Simulation summary

At the HSE06 level, N on O's site near the interface of amorphous SiO2 on amorphous InGaZnO4 (0.8 Å into the amorphous InGaZnO4 from interface 1, at a site bonded to 1 Ga + 1 In + 1 Si) (remark: one site in one model; a metastable level; the glass itself may hold the carrier; includes a wider rearrangement of the stack; this method missed its lab check) shows a transition level above valence band of amorphous InGaZnO4 (+1/0) of 1.74 eV, a transition level below conduction band of amorphous InGaZnO4 (+1/0) of 0.89 eV, a transition level above valence band of amorphous SiO2 (+1/0) of 2.11 eV and a transition level below conduction band of amorphous SiO2 (+1/0) of 5.36 eV.

According to TASK, near-interface C_O plus H in an a-Al$_{2}$O$_{3}$/a-InGaZnO$_{4}$ stack (within non-crystalline InGaZnO$_{4}$, 2.8 Å from interface no. 1) (remark: one site in one model; a metastable level in HSE06; includes a wider rearrangement of the stack; an unsure charge correction; its depth differs with its charge; the same calculation in HSE06 missed its lab check) has a transition level above valence band of amorphous InGaZnO4 (+4/+3) of 1.10 eV.